First-principles data

CoNiIr4 intermetallic in P4/mmm, tetragonal; LDA; calculated energy gap 0.00 eV
ordered Cu2HgSi0.5Ge0.5S4 in Pm, monoclinic; CAM-B3LYP; calculated energy gap 4.28 eV
titanium nickel silicide TiNiSi4 in C2/m, monoclinic; r²SCAN-L; calculated energy gap 0.00 eV
cobalt iodide CoI3 in R-3, rhombohedral, at 1.5 gigapascals; HSE06; calculated energy gap 1.51 eV